TiN(100) surface without adsorbates, reaction SiH2(NHtBu)2 → SiH2(NHtBu)* + NHtBu* (dissociative adsorption), cell cross-section 1.16 nm² parallel to the surface / r²SCAN+rVV10 (remark: this method missed its lab check on barriers; a higher saddle may lie on the way; its electronic state is in doubt; the saddle may be that of another motion) / energy barrier measured from the adsorbed state 1.29 eV / relative energy of the transition state (zero = separated reactants) -1.25 eV / reverse barrier 0.08 eV / energetic span δE, max(E_j − E_i) with state j after state i 1.29 eV
(101) face of α-cristobalite (SiO2) bearing 4.9 single silanols (≡Si–OH) per square nanometre, reaction O-Si(OEt)3* + NH2 → O-Si(OEt)2(OCHMe)* + NH3 (hydrogen abstraction by a radical; following O-H* + Si(OEt)4 → O-Si(OEt)3* + EtOH; the grafted Si is bonded to one O of the surface), calculated in a cell of 1.63 square nanometers / transition-state theory on RPBE//r²SCAN+rVV10 (remark: not checked against measurements; depends by tenths of an eV on whether the radical is hydrogen-bonded; depends on whether the radical takes a hydrogen bond) / lg(r/s⁻¹) per vacant site for reaction from the gas phase at 100 °C and 1 Torr 3.5 / lg(r/s⁻¹) per vacant site for reaction from the gas phase at 200 °C and 1 Torr 3.4 / lg(r/s⁻¹) per vacant site for reaction from the gas phase at 300 °C and 1 Torr 3.4 / lg(r/s⁻¹) per vacant site for reaction from the gas phase at 400 °C and 1 Torr 3.4 / log10 of the rate constant (s⁻¹) for reaction from the adsorbed state at 100 °C 9.9 / log10 of the rate constant (s⁻¹) for reaction from the adsorbed state at 200 °C 10.0
the reaction Ru(CH3)Cp(CO)2* → Ru(cyclo[CCHCHCHCH])(CH3)(CO)2* + H* on Ru(0001) precovered with 10.1 O per nm², 1.59 nm² cell / harmonic transition-state theory on RPBE//rev-vdW-DF2 (remark: may be too fast, as any rise to the separated fragments isn't counted; the reactant is unbound in this method, so this means little) / log10(k_f/s⁻¹) at 200 °C 13.0 / log10(k_f/s⁻¹) at 300 °C 13.1 / log10(k_f/s⁻¹) at 400 °C 13.1
InP in F-43m, cubic, ordered alloy formed by replacing 1 out of every 8 P atoms with Si, In8P7Si (F-43m), uncharged cell, stretched in the [111] direction with all other strains free to relax / r2SCAN / relative change in volume ΔV/V_0 under 1% tensile strain 0.4 % / relative change in volume ΔV/V_0 under 2.5% tensile strain 1.0 % / relative change in volume ΔV/V_0 under 5% tensile strain 2.3 % / relative change in volume ΔV/V_0 under 7.5% tensile strain 3.7 % / relative change in volume ΔV/V_0 under 10% tensile strain 5.3 % / relative change in volume ΔV/V_0 under 12.5% tensile strain 7.1 %
the aqueous equilibrium [Ag(C2H4NO2)(H2O)2] ⇌ [Ag(C2H4NO2)(OH)]⁻ + H2O + H⁺, ligand, in any protonation state: glycinate / ωB97M-V/SMD//B3LYP-D4 with 12 explicit outer waters (remark: this method missed its lab check; the method's mean absolute error on like measurements is 1.6 log units) / −log₁₀ K_a (T = 25 °C) 9.9 / standard free energy of reaction (ΔG°_r, 25 °C) 56.7 kJ mol⁻¹
C dangling bond (backed by three Si) with added SH near the interface of Al2O3 on 4H-SiC(0001), 1.1 Å deep in 4H-SiC, interface 2, C-face (000-1) 4H-SiC/Al2O3 / TASK (remark: one site in one model; shallow levels aren't counted; a lower structure may be missing; the passivant also bonds to other atoms; the passivant doesn't stay bonded at the defect; the defect moves or rebonds away from this site; a nearby site is lower; a lower state of another sort isn't counted; its depth differs with its charge) / stable charge state in the p-type limit (E_F at the top of the 4H-SiC valence band) 0.00 e / stable charge state at the CBM of 4H-SiC -2 e
V_O + H near the interface of a-Al2O3 on a-SiO2, 0.5 angstroms inside the SiO2 (amorphous) from interface 1 / HISS (remark: one site in one model; the defect moves or rebonds away from this site; includes a wider rearrangement of the stack; not checked against measurements) / binding energy of H relative to a free H atom (positive if bound), charge state 0 before and after binding 1.45 eV / binding energy of H relative to a free H atom (positive if bound), charge state -1 before and after binding 4.18 eV / energy gain on capture of a free H atom (positive if bound), Fermi level at the a-Al2O3 conduction band minimum 2.64 eV
gaseous Nb(tBu)F3, name: (tert-butyl)trifluoroniobium / ωB97M-V//ωB97X-D3(BJ) (remark: not checked against measurements) / first adiabatic ionization energy 7.00 eV
shorted capacitor of wurtzite Al0.67Sc0.33N (0001) on Pt(111) and under Ti(0001), 8 cation planes thick, ordered alloy with zigzag chains of the rarer cation, fcc Pt and hcp Ti strained to fit the film, single domain, polarized toward the top interface / PBEsol with a finer k-mesh on r²SCAN+rVV10 geometries (remark: the same calculation in HSE06 missed its lab check; an electrode reconstructed; an interface reacted) / electron Schottky barrier height with polarization pointing away from the interface 1.21 eV / conduction-band offset from the electrode Fermi level (P toward the interface) 0.61 eV / hole Schottky barrier height with polarization pointing away from the interface 1.28 eV / φ_Bp at the interface where P points from the film into the electrode 1.88 eV
hydroxylated monoclinic HfO2(-111), with 2.3 terminal OH and 2.3 bridging OH per nm², then modified (OH replaced by Br: 0.8 per nm²), recoil ejection of Hf from the surface, kick along the outward normal to the Hf atom, which has 6 Hf-O and 1 Hf-Br bonds to the surface and lies 2.12 Å below the highest atom, 1.31 nm² cell at 0 K / r2SCAN / mean Hf–O anchoring bond length, pre-kick 2.13 angstrom / initial length of the Hf–Br bond to the surface 3.39 angstrom / initial Bader charge of the Hf recoil atom 2.64 e / pre-recoil average Bader net charge of the bromine atoms bonded to it -0.72 e / pre-recoil average Bader net charge of the oxygen atoms bonded to it -1.31 e
transition state of the gas-phase ligand exchange NbH3Cp2 + AlCl3 → NbH3CpCl + AlCpCl2, elementary reaction 1 of 2 in the spin-singlet route / ωB97X-D3(BJ) / Nb-C bond length (bond that breaks during the reaction) 2.50 angstrom / MBO(Nb–C) for the bond broken during the reaction 1.07 / Al-Cl bond length (bond that breaks during the reaction) 2.15 angstrom / MBO(Al–Cl) for the bond broken during the reaction 0.92 / d(Nb–Cl) for the bond formed by the reaction 2.89 angstrom / Nb-Cl Mayer bond order (bond formed by the reaction) 0.33
unsupported (001) nanosheet comprising 6 cationic layers of m-ZrO2 (P21/c), 2×1 cell, bare, 1 Al on Zr sites and 1 F on O sites per 54 Å² cell, dopants in the outermost cation layer / LDA on r²SCAN+rVV10 geometries (remark: the same calculation in r2SCAN+rVV10 missed its lab check) / E_seg (referenced to the film center, negative if favorable) -1.511 eV per Al
TiN(001)–amorphous SiO2–TiN(001) junction with O added at an areal density of 1.7 nm⁻², Si atom (bonded to 4 O at 1.58 to 1.69 Å; bonded to the added O; 2.8 Å into the amorphous SiO2 from the electrode's outer plane) at interstitial O (1.8 Å into the amorphous SiO2 from the electrode's outer plane) in a stack / r²SCAN ΔSCF (remark: atoms' shifts narrowly missed their lab check; one small model of the interface; the frozen core made Si's shifts 12% too large in test molecules) / Si 2p core-level shift relative to the same atom in the defect-free structure 0.13 eV
bare Mo(110), band of the antisymmetric C-H stretch of CH3 bonded to Al (2 modes per cell) at the reacting site after the step AlMe2(OiPr) → AlMe(OiPr)* + Me*, 1.1 nm² cell / rev-vdW-DF2 (remark: the product may have lower forms) / average length of the bonds undergoing the stretching vibration 1.103 angstrom
Ir(acac)3 on Ir(111) precovered with 15.5 × 10¹⁴ Zn atoms/cm², 1.61 nm² cell, acac: acetylacetonate / r²SCAN+rVV10//rev-vdW-DF2 (remark: the same calculation in rev-vdW-DF2 missed its lab check on clean surfaces; the clean surface was searched harder than the layer; it binds differently on the clean surface) / shift in adsorption energy vs. the clean surface (positive if weaker) 2.42 eV
V3Si in Pm-3n, randomly placed V vacancies, 6.2 per 100 lattice sites, or 8% of the V sites, begun with parallel moments / LDA on PBEsol geometries / g(E_F), electronic density of states per atom at the Fermi level 1.1 states/(eV atom)
CdS in F-43m, cubic, (111)[11-2] shear loading, all other σ_ij = 0 / r2SCAN / strain along the plane normal under 21% shear -1.1 % / strain along the plane normal under 24.5% shear -1.5 % / strain along the plane normal under 28% shear -2.1 % / strain along the plane normal under 31.5% shear -2.6 % / strain along the plane normal under 35% shear -3.1 % / strain along the plane normal under 38.5% shear -3.6 %
paratellurite (TeO2), Mn_Te / r²SCAN with HSE06 band edges (remark: less sure for a partly filled d or f shell; the host's gap may be too narrow; this method missed its lab check) / (-1/-2) level relative to the valence band maximum 2.37 eV / (-1/-2) level's depth below the conduction band minimum 1.80 eV
HfZrO4 in Pc, Ga on Hf's site next to a vacancy of O, on the O site with 2 Hf + 1 Zr neighbours at a mean 2.11 Å, net spin 1 μB at charge +2 and 0 μB at charge +1 / HISS (remark: such values missed their lab check) / vertical optical emission energy, conduction band to defect, charge +2 before capture 3.84 eV
diamond cubic Si in Fd-3m, cubic, N_Si–Se_Si, charge 0, spin 1/2, about C3v symmetry, nucleus: Si with 4 Si at 2.36 Å, 4.45 Å from the atom with the most spin, mean of 3 alike / r²SCAN on HSE06 geometries (remark: the cell is far too small for this state; sensitive to the k-mesh; the isotropic part lacks core polarization) / ²⁹Si isotropic hyperfine coupling constant -14.3 MHz / silicon-29 dipolar hyperfine coupling constant (A∥ − A_iso)/2 0.07 MHz
wurtzite GaN in P63mc, Mg on Ga's site next to Zn on Ga's site, charge -1, spin 1/2, about C1 symmetry, nucleus: N with 3 Ga at 1.92 to 1.94 Å and 1 Zn at 2.01 Å, 3.15 Å from the atom with the most spin / PBEsol on HSE06 geometries / a_iso(¹⁴N) 7.38 MHz / ¹⁴N anisotropic hyperfine constant b (A∥ = a + 2b) 6.05 MHz / ¹⁴N nuclear quadrupole coupling constant 0.48 MHz / N↑ − N↓ in the atom's Voronoi cell 0.122 electrons
LiNbO3-type LiTaO3, Er_Li, atoms exchanged with reservoirs of the pure elements / rev-vdW-DF2 with HSE06 band edges (remark: the guest's 4f shell is frozen; not checked against measurements) / formation energy with the Fermi level at midgap -3.72 eV / q minimizing the formation energy E_f(q) at E_F = E_g/2 above the VBM 2 e
dissociation of adsorbed SiH3N(CH3)2 into adsorbed SiH2N(CH3)2 and H on the O-covered, Si-terminated Mo3Si(110) surface (16.3 O nm⁻²), 1.35 nm² of surface per periodic cell / rev-vdW-DF2 (remark: this method missed its lab check on clean surfaces' barriers; the surface itself rearranges; counts from the reactant's rearranged layer; the top may be too high, as its layer is in a higher form than the reactant's; the search may have missed a lower arrangement of the layer; may include a further rebuilding of the surface; it binds differently on the clean surface) / transition-state destabilization relative to the clean surface, both energies referenced to the gas (positive = less stable) 1.25 eV
amorphous 2:1:3 indium-gallium-zinc oxide, H atom (neighbours Zn at 1.74 Å (which has 4 O), In at 1.82 Å (5 O); nearest O at 2.49 and 2.52 Å) at interstitial H (charge -1; as H on metal; nearest metals Zn at 1.7 Å, In at 1.8 Å, Zn at 2.7 Å, Zn at 2.8 Å and Zn at 3.0 Å) / LAK on r²SCAN geometries (remark: such values missed their lab check, which had only other elements; a learned potential made the glass; usually not the lowest form at this charge; includes a lasting rearrangement of the glass) / ²H quadrupolar coupling constant (C_Q) 0.078 MHz / EFG asymmetry parameter η 0.01